DFT results

Task: estimate the ωB97M-V//ωB97X-D3(BJ) result for the gas-phase ion-pair dissociation e⁻ + CHFClBr → CHFCl⁺ + Br⁻ + e⁻ (remark: not checked against measurements).
Answer: reaction threshold energy from thermochemistry at 0 K 7.80 eV

Q: What does r2SCAN-D4//ωB97X-D3(BJ) give for the fragmentation of an isolated CF3COF molecule into CF3⁻ and FCO upon electron attachment (parent molecule: trifluoroacetyl fluoride) (remark: not checked against measurements)?
A: The reaction threshold energy from thermochemistry at 0 K is 2.05 eV.